Calculated properties

formula, case, method, remark, result
bare Ir(111), "ordered monolayer of the alcohol C10H5F17O (R-OH → RO* + ½ H2, R = 1H,1H,2H,2H-perfluorodecyl), 2.62 molecules per nm², 1 per cell", rev-vdW-DF2, -, n(gauche) for the tail bonds 0 per cell; average number of bonds to the surface 2 per molecule; average adsorbate–substrate bond length d(O–Ir) 2.17 angstrom
bare (100)-oriented copper surface, "ordered monolayer of the thiol C6H5F9S (R-SH → RS* + ½ H2, R = 1H,1H,2H,2H-perfluorohexyl), 2.25 molecules per square nanometre, with 1 in the computational cell", rev-vdW-DF2, without the metal adatoms that real thiolates bind, n(gauche) for the tail bonds 0 per cell; average number of bonds to the surface 4 per molecule; average adsorbate–substrate bond length d(S–Cu) 2.33 angstrom
bare NiAl(110), "ordered monolayer of the amine C10H6F17N (R-NH2 → RNH2*, R = 1H,1H,2H,2H-perfluorodecyl), 2.89 molecules per nm², 1 per cell", rev-vdW-DF2, -, n(gauche) for the tail bonds 0 per cell; average number of bonds to the surface 1 per molecule; adsorbate–surface N–Al bond length 2.11 angstrom
"rutile SnO2, clean (110) surface", "ordered monolayer of the sulfonic acid C4H10O3S (R-SO3H → RSO3* + H*, R = butyl, H* on a surface anion), 4.66 molecules per square nanometre, with 2 in the computational cell", rev-vdW-DF2, sensitive to the slab's thickness; not every molecule is bonded to the surface, n(gauche) for the tail bonds 0 per cell; average number of bonds to the surface 1 per molecule; average adsorbate–substrate bond length d(O–Sn) 2.15 angstrom
bare ZrN(100), "ordered monolayer of the amine C18H39N (R-NH2 → RNH2*, R = octadecyl), 3.18 molecules per nm², 1 per cell", rev-vdW-DF2, -, n(gauche) for the tail bonds 0 per cell; average number of bonds to the surface 1 per molecule; adsorbate–surface N–Zr bond length 2.45 angstrom
"rutile TiO2, clean (110) surface", "ordered monolayer of the thiol C12H23F3S (R-SH → RS* + H*, R = 12,12,12-trifluorododecyl, H* on a surface anion), 3.49 molecules per square nanometre, with 2 in the computational cell", rev-vdW-DF2, sensitive to the slab's thickness, n(gauche) for the tail bonds 0 per cell; average number of bonds to the surface 1 per molecule; average adsorbate–substrate bond length d(S–Ti) 2.40 angstrom
clean AlN(10-10) surface, "ordered monolayer of the thiol C11H24OS (R-SH → RS* + H*, R = 11-hydroxyundecyl, H* on a surface anion), 4.32 molecules per square nanometre, with 2 in the computational cell", rev-vdW-DF2, -, n(gauche) for the tail bonds 0 per cell; average number of bonds to the surface 1.5 per molecule; average adsorbate–substrate bond length d(S–Al) 2.39 angstrom
"hydroxylated monoclinic HfO2(001), with 7.6 bridging OH per nm²", "ordered monolayer of the aminosilane C12H29NSi (O-H* + R-SiMe2(NMe2) → O-SiMe2R* + HNMe2, R = octyl), 2.53 molecules per nm², 2 per cell", rev-vdW-DF2, -, n(gauche) for the tail bonds 1 per cell; average number of bonds to the surface 1 per molecule; average adsorbate–substrate bond length d(Si–O) 1.69 angstrom
bare RuAl(110), "ordered monolayer of the alkyne C10H18 (R-C≡CH → RCC* + ½ H2, R = octyl), 3.19 molecules per nm², 2 per cell", rev-vdW-DF2, r2SCAN+rVV10's magnetism here may be an artefact, n(gauche) for the tail bonds 0 per cell; average number of bonds to the surface 3.5 per molecule; average adsorbate–substrate bond length d(C–Ru) 2.05 angstrom; adsorbate–surface C–Al bond length 2.29 angstrom
bare (0001)-oriented cobalt surface, "ordered monolayer of the alcohol C18H38O (R-OH → RO* + ½ H2, R = octadecyl), 4.76 molecules per square nanometre, with 1 in the computational cell", rev-vdW-DF2, -, n(gauche) for the tail bonds 0 per cell; average number of bonds to the surface 3 per molecule; average adsorbate–substrate bond length d(O–Co) 1.99 angstrom
clean MgO(100) surface, "ordered monolayer of the amine C12H27N (R-NH2 → RNH2*, R = dodecyl), 4.55 molecules per square nanometre, with 2 in the computational cell", rev-vdW-DF2, -, n(gauche) for the tail bonds 0 per cell; average number of bonds to the surface 1 per molecule; average adsorbate–substrate bond length d(N–Mg) 2.37 angstrom
"bare CoSi2(111), ending in a Si-Co-Si trilayer", "ordered monolayer of the amine C4H11N (R-NH2 → RNH2*, R = butyl), 5.47 molecules per square nanometre, with 2 in the computational cell", rev-vdW-DF2, not every molecule is bonded to the surface, n(gauche) for the tail bonds 0 per cell; average number of bonds to the surface 0.5 per molecule; adsorbate–surface N–Si bond length 1.95 angstrom
"bare tetragonal SrTiO3(001), SrO-ended", "ordered monolayer of the sulfonic acid C8H18O3S (R-SO3H → RSO3* + H*, R = octyl, H* on a surface anion), 2.2 molecules per square nanometre, with 2 in the computational cell", rev-vdW-DF2, -, n(gauche) for the tail bonds 0 per cell; average number of bonds to the surface 3 per molecule; average adsorbate–substrate bond length d(O–Sr) 2.66 angstrom
bare (111)-oriented palladium surface, "ordered monolayer of the phosphonic acid C4H11O3P (R-PO(OH)2 → RPO3H* + ½ H2, R = butyl), 4.36 molecules per square nanometre, with 2 in the computational cell", rev-vdW-DF2, r2SCAN+rVV10's magnetism here may be an artefact, n(gauche) for the tail bonds 0 per cell; average number of bonds to the surface 2 per molecule; average adsorbate–substrate bond length d(O–Pd) 2.15 angstrom
"Ge(100)-(2×1), with one H on each dimer atom", "ordered monolayer of the alkene C13H24 (Ge-H* + R-CH=CH2 → Ge-CH2CH2R*, R = undec-10-enyl), 3.13 molecules per nm², 1 per cell", rev-vdW-DF2, -, n(gauche) for the tail bonds 0 per cell; average number of bonds to the surface 1 per molecule; adsorbate–surface C–Ge bond length 2.00 angstrom
clean TiN(100) surface, "ordered monolayer of the carboxylic acid C12H25NO2 (R-COOH → RCOO* + ½ H2, R = 11-aminoundecyl), 4.48 molecules per square nanometre, with 2 in the computational cell", rev-vdW-DF2, -, n(gauche) for the tail bonds 0 per cell; average number of bonds to the surface 2 per molecule; average adsorbate–substrate bond length d(O–Ti) 2.08 angstrom
hydrogen-terminated silicon (110) surface with a single hydrogen atom on every outermost silicon atom, "ordered monolayer of the alkyne C14H26 (Si-H* + R-C≡CH → Si-CH=CHR*, R = dodecyl), 3.19 molecules per square nanometre, with 2 in the computational cell", rev-vdW-DF2, -, n(gauche) for the tail bonds 0 per cell; average number of bonds to the surface 1 per molecule; average adsorbate–substrate bond length d(C–Si) 1.87 angstrom
bare (111)-oriented rhodium surface, "ordered monolayer of the alcohol C18H38O (R-OH → RO* + ½ H2, R = octadecyl), 4.6 molecules per square nanometre, with 2 in the computational cell", rev-vdW-DF2, -, n(gauche) for the tail bonds 0 per cell; average number of bonds to the surface 2 per molecule; average adsorbate–substrate bond length d(O–Rh) 2.13 angstrom
"(0001) face of 4H-SiC fully covered with OH, one on each surface Si atom", "ordered monolayer of the aminosilane C8H21NSi (O-H* + R-SiMe2(NMe2) → O-SiMe2R* + HNMe2, R = butyl), 2.44 molecules per square nanometre, with 1 in the computational cell", rev-vdW-DF2, on the hexagonally stacked one of this polytype's two terraces, n(gauche) for the tail bonds 1 per cell; average number of bonds to the surface 1 per molecule; adsorbate–surface Si–O bond length 1.68 angstrom
bare (110)-oriented molybdenum surface, "ordered monolayer of the thiol C11H25NS (R-SH → RS* + ½ H2, R = 11-aminoundecyl), 4.77 molecules per square nanometre, with 1 in the computational cell", rev-vdW-DF2, -, n(gauche) for the tail bonds 0 per cell; average number of bonds to the surface 3 per molecule; average adsorbate–substrate bond length d(S–Mo) 2.47 angstrom
bare Ta(110), "ordered monolayer of the thiol C11H25NS (R-SH → RS* + ½ H2, R = 11-aminoundecyl), 5.21 molecules per nm², 2 per cell", rev-vdW-DF2, -, n(gauche) for the tail bonds 0 per cell; average number of bonds to the surface 3.5 per molecule; average adsorbate–substrate bond length d(S–Ta) 2.53 angstrom
bare (111)-oriented aluminum surface, "ordered monolayer of the carboxylic acid C12H24O2 (R-COOH → RCOO* + ½ H2, R = undecyl), 3.63 molecules per square nanometre, with 1 in the computational cell", rev-vdW-DF2, -, n(gauche) for the tail bonds 0 per cell; average number of bonds to the surface 2 per molecule; average adsorbate–substrate bond length d(O–Al) 1.92 angstrom